Task: estimate the HSE06 result for interstitial F in amorphous Ga-Zn oxide (Ga:Zn = 1:1) (at a site where it rests at charge -1 as a fluoride ion, with F bonded to Zn at 1.94 Å, Zn at 1.99 Å, Fermi level at the conduction band minimum, against ½F2) (remark: a learned potential made the glass; not checked against measurements; one site in one model; includes a lasting rearrangement of the glass).
Answer: defect formation energy E^f[X^q] for q = -1 -3.72 eV

Q: What does r²SCAN+rVV10//rev-vdW-DF2 give for NH2NH adsorbed on Mo(110) precovered with 3.6 PF3 per nm² (1.12 nm² cell) (remark: the same calculation in rev-vdW-DF2 missed its lab check on clean surfaces)?
A: The formation energy relative to NH3(g) and H2(g) is -0.64 eV and the ΔE_ads relative to the clean surface (positive = weaker adsorption) is -0.29 eV.

Task: estimate the rev-vdW-DF2 result for atomic H adsorbed on Ru(10-15) precovered with 1.2 cymene per nm² (1.69 nm² cell, cymene: p-cymene) (remark: this method missed its lab check on clean surfaces).
Answer: formation energy referenced to gas-phase H2 -0.93 eV

Q: What does HSE06 give for the O-site Cl dopant in amorphous InGaZnO (In/Ga/Zn = 1/1/2) (mean across sites, EF at CBM, reservoirs ½Cl2 and ½O2) (remark: a learned potential made the glass; not checked against measurements)?
A: The defect formation energy E^f[X^q] for q = +1 is 1.47 eV.

Q: What does RPBE//rev-vdW-DF2 give for Al(CH3)2 on Al-terminated RuAl(100) with 1.9 preadsorbed PF3 per nm² (in-plane cell area 1.07 nm²) (remark: the same calculation in rev-vdW-DF2 missed its lab check on clean surfaces)?
A: The E_form (ref. Al(s), CH4(g), H2(g)) is 1.12 eV and the ΔE_ads relative to the clean surface (positive = weaker adsorption) is -0.34 eV.

Task: estimate the rev-vdW-DF2 result for SiH3 adsorbed on Ir(211) already carrying 12.8 F adatoms per square nanometre (in-plane cell area 1.09 nm²) (remark: this method missed its lab check on clean surfaces; the layer rearranges into a higher form than its reference, and a lower one may exist; a pose with a barely broken bond is lower; an adsorbed state may be short-lived).
Answer: formation energy relative to SiH4(g) and H2(g) -1.20 eV

Task: estimate the r²SCAN result for interstitial O near the a-Al2O3/a-InGaZnO4 interface (2.3 Å into the amorphous Al2O3 from interface 1, bonded to 1 Al + 1 In + 1 O at charge +1, bonded to 2 Al + 1 In at charge -2, Fermi level at the VBM of amorphous InGaZnO4, against O2 molecules) (remark: one site in one model; includes a wider rearrangement of the stack; the defect moves or rebonds away from this site; not converged with the cell's size; its depth differs with its charge; not checked against measurements).
Answer: E^f (q = -2) 2.23 eV

Task: estimate the optB88-vdW//rev-vdW-DF2 result for cyclo[CCHCH2CHCHCHCHCH](ads) on Rh(100) (remark: the same calculation in rev-vdW-DF2 missed its lab check).
Answer: formation energy relative to CH4(g) and H2(g) 6.64 eV

Q: What does HISS give for a single Si vacancy in the near-interface region of Si2N2O on (001)-oriented Si (0.9 Å into the Si from interface 2, at a site bonded to 1 N + 1 O + 2 Si, Fermi level at the VBM of Si, against Si) (remark: one site in one model; a broken-symmetry spin state; not checked against measurements)?
A: The E^f (q = 0) is 2.94 eV.

Q: What does HISS give for O interstitial near the Si(001) interface with HfO2 (0.6 Å into the Si from interface 2, the lower (001) face of Si against HfO2, bonded to 2 Si at charge 0, bonded to 1 Hf + 1 Si at charge -2, Fermi level at the VBM of Si, against O2 molecules) (remark: one site in one model; its rebonding leaves an atom further out short of a bond; its depth differs with its charge; not checked against measurements)?
A: The E^f (q = -2) is -0.69 eV.

Q: What does HSE06 give for H interstitial near the Ge(111) interface with GeO2 (2.2 Å into the amorphous GeO2 from interface 1, bonded to 1 O at charge +1, bonded to 1 O at charge -1, Fermi level at the VBM of Ge, against H2 molecules) (remark: one site in one model; the H stays a proton, with its electrons on the stack's own atoms; not checked against measurements)?
A: The E^f (q = 0) is 0.53 eV and the E^f (q = -1) is 1.03 eV.

Task: estimate the optB88-vdW//rev-vdW-DF2 result for atomic Al adsorbed on Al/Rh-terminated RhAl(110) precovered with 4.0 Cl per nm² (in-plane cell area 1.01 nm²) (remark: the same calculation in rev-vdW-DF2 missed its lab check on clean surfaces; the layer rearranges into a higher form than its reference, and a lower one may exist; an adsorbed state may be short-lived).
Answer: formation energy with solid elemental Al as reference -0.30 eV and ΔE_ads relative to the clean surface (positive = weaker adsorption) 0.34 eV

Q: What does HSE06 give for oxygen interstitial (O_i) in a-In-Ga-Zn-O with In:Ga:Zn = 2:1:2 (site whose relaxed geometry at charge 0 is a peroxide anion, neighbors Zn at 1.94 and 1.95 Å for one O, Ga at 1.90 Å and Zn at 2.10 Å for its partner, EF at the bottom of the conduction band, ½O2 as reference) (remark: a learned potential made the glass; not checked against measurements, and a related check on crystals missed; one site in one model; includes a lasting rearrangement of the glass)?
A: The defect formation energy E^f[X^q] for q = -2 is -0.67 eV.

Q: What does HSE06 give for a Ga vacancy near the interface of HfO2 on GaN(0001) (0.9 Å into the GaN from interface 1, the Ga face, (0001), of GaN against HfO2, at a site bonded to 3 N + 1 O, Fermi level at the VBM of GaN, against α-Ga) (remark: one site in one model; the defect moves or rebonds away from this site; includes a wider rearrangement of the stack; a hybrid's energy for a metal is a doubtful reference; not checked against measurements)?
A: The E^f (q = +2) is 2.48 eV.

Q: What does rev-vdW-DF2 give for Al(C2H5)2 adsorbate on Al/Cu-terminated θ-phase CuAl2(101) (remark: this method missed its lab check)?
A: The E_form (ref. Al(s), CH4(g), H2(g)) is 1.99 eV.

Task: estimate the HSE06 result for an O vacancy in amorphous InGaZnO4 of low density (5.24 g/cm³) (mean over 3 sites with 1 In + 2 Ga around the O site, Fermi level at the conduction band minimum, against ½O2) (remark: a learned potential made the glass; not checked against measurements).
Answer: defect formation energy E^f[X^q] for q = +2 3.30 eV

Task: estimate the HISS result for Ti on Si's site near the interface of SiO2 on the polar faces of 4H-SiC (1.3 Å into the 4H-SiC from interface 2, the C face, (000-1), of 4H-SiC against SiO2, at a site bonded to 4 C, Fermi level at the VBM of 4H-SiC, against hcp Ti and Si) (remark: one site in one model; includes a wider rearrangement of the stack; its depth differs with its charge; a hybrid's energy for a metal is a doubtful reference; not checked against measurements).
Answer: E^f (q = -2) 7.23 eV

Task: estimate the HSE06 result for O_i near the SiO2/Si0.5Ge0.5(001) interface, Si0.5Ge0.5 coherently strained to Si (1.7 Å into the Si0.5Ge0.5 from interface 1, bonded to 2 Si at charge 0, bonded to 3 Si at charge -2, Fermi level at the VBM of Si0.5Ge0.5, against O2 molecules) (remark: one site in one model; its depth differs with its charge; not checked against measurements).
Answer: E^f (q = -1) 0.00 eV and E^f (q = -2) 0.51 eV

Task: estimate the r²SCAN result for interstitial Cl near the interface of HfO2/SiO2 on Si(001) (model 2) (1.7 Å into the amorphous SiO2 from interface 4, the lower (001) face of Si against SiO2, bonded to 1 Si at charge +1, bonded to 1 Hf + 1 Si at charge -1, Fermi level at the VBM of Si, against Cl2 molecules) (remark: one site in one model; its depth differs with its charge; not checked against measurements).
Answer: E^f (q = -1) -0.48 eV

Task: estimate the r²SCAN+rVV10//rev-vdW-DF2 result for Zr(CH3CH(CH2)CH3)CpCl2 adsorbed on Al-terminated D023-ZrAl3(110) (remark: the same calculation in rev-vdW-DF2 missed its lab check).
Answer: ΔE_form (ref. Zr(s), CH4(g), HCl(g), H2(g)) 3.53 eV

Q: What does r²SCAN+rVV10//rev-vdW-DF2 give for SiHI2 adsorbed on Ni/Si-terminated NiSi(111) precovered with 2.6 PF3 per nm² (1.16 nm² cell) (remark: the same calculation in rev-vdW-DF2 missed its lab check on clean surfaces; an adsorbed state may be short-lived)?
A: The formation energy referenced to gas-phase HI, SiH4 and H2 is -2.77 eV and the ΔE_ads relative to the clean surface (positive = weaker adsorption) is 0.17 eV.

Task: estimate the HISS result for interstitial H at the interfaces of SiO2 on both polar surfaces of Al0.25Ga0.75N (3.6 Å into the amorphous SiO2 from interface 1, the metal face, (0001), of Al0.25Ga0.75N against SiO2, bonded to 1 O at charge +1, bonded to 1 Si at charge -1, Fermi level at the VBM of Al0.25Ga0.75N, against H2 molecules) (remark: one site in one model; the defect moves or rebonds away from this site; not converged with the cell's size; not checked against measurements).
Answer: E^f (q = 0) 2.17 eV and E^f (q = -1) 4.14 eV

Task: estimate the optB88-vdW//rev-vdW-DF2 result for adsorbed SiH2I on the Si-terminated (111) surface of C54-phase TiSi2 at a preadsorbed Si coverage of 8.8 atoms nm⁻² (in-plane cell area 1.36 nm²) (remark: the same calculation in rev-vdW-DF2 missed its lab check on clean surfaces).
Answer: formation energy referenced to gas-phase SiH4, HI and H2 -1.45 eV and ΔE_ads relative to the clean surface (positive = weaker adsorption) 0.00 eV

Task: estimate the optB88-vdW//rev-vdW-DF2 result for acac adsorbed on Al-terminated Ni2Al3(10-11) (acac: acetylacetonate) (remark: the same calculation in rev-vdW-DF2 missed its lab check).
Answer: formation energy referenced to gas-phase CH4, H2O and H2 1.80 eV

Q: What does optB88-vdW//rev-vdW-DF2 give for CH3N(CH3)CHCH adsorbed on Al-terminated NiAl(100) (remark: the same calculation in rev-vdW-DF2 missed its lab check)?
A: The formation energy referenced to gas-phase CH4, NH3 and H2 is 2.10 eV.

Task: estimate the HISS result for an In vacancy near the interface of HfO2 on an In-terminated InAs(001) surface (3.5 Å into the InAs from interface 2, the lower cation-terminated (001) face of InAs against HfO2, at a site bonded to 4 As, Fermi level at the VBM of InAs, against tetragonal In) (remark: one site in one model; a nearby site is lower; a lower state of another sort isn't counted; a hybrid's energy for a metal is a doubtful reference; not checked against measurements).
Answer: E^f (q = -3) 5.53 eV

Task: estimate the r²SCAN result for H interstitial near the Si(111) interface with Si3N4 (a-Si3N4 at 0.1 Å from interface 2, q = +1 with 1 bonded N, q = -1 with 1 bonded Si, Fermi level at EV(Si), against gas-phase H2 molecules) (remark: one site in one model; not checked against measurements).
Answer: E^f (q = +1) 0.26 eV, E^f (q = 0) 0.59 eV and E^f (q = -1) 0.99 eV

Q: What does r²SCAN+rVV10//rev-vdW-DF2 give for SiBrCl2* on Si-terminated HfSi(210) (cell axes b < c < a) (remark: the same calculation in rev-vdW-DF2 missed its lab check; some starts fell apart, so it may be short-lived)?
A: The E_form using HCl, SiH4, HBr and H2 gases as references is -4.41 eV.

Q: What does HSE06 give for interstitial O near the interface of Al2O3 on Al0.25Ga0.75N(0001) (0.9 Å into the amorphous Al2O3 from interface 1, the Ga face, (0001), of Al0.25Ga0.75N against Al2O3, bonded to 3 Al at charge +1, bonded to 3 Al at charge -2, Fermi level at the VBM of Al0.25Ga0.75N, against O2 molecules) (remark: one site in one model; the defect moves or rebonds away from this site; its depth differs with its charge; not checked against measurements)?
A: The E^f (q = +1) is 0.33 eV.

Task: estimate the optB88-vdW//rev-vdW-DF2 result for adsorbed CH3NCH on the Al/Cu-terminated (001) facet of the η2 phase of CuAl (lattice parameters a > c > b) (remark: the same calculation in rev-vdW-DF2 missed its lab check).
Answer: formation energy referenced to gas-phase CH4, NH3 and H2 1.42 eV

Q: What does HISS give for a-Ga-Zn-O (Ga:Zn = 5:1) containing an O_i defect (where the defect of charge 0 is a peroxide species, first O coordinated to Ga at 1.98 Å and Zn at 2.02 Å, second to Ga at 1.89 Å and Zn at 2.06 Å, EF at the bottom of the conduction band, with respect to 1/2 O2) (remark: a learned potential made the glass; not checked against measurements, and a related check on crystals missed; one site in one model)?
A: The defect formation energy E^f[X^q] for q = -2 is -3.27 eV.

Task: estimate the HSE06 (relaxed in HSE06) result for a single H trapped at an O vacancy in amorphous Ga–Sn–O with an Ga:Sn cation ratio of 1:1 (mean across sites, EF at CBM, reservoirs ½O2 and ½H2) (remark: a learned potential made the glass; not checked against measurements).
Answer: defect formation energy E^f[X^q] for q = +1 3.32 eV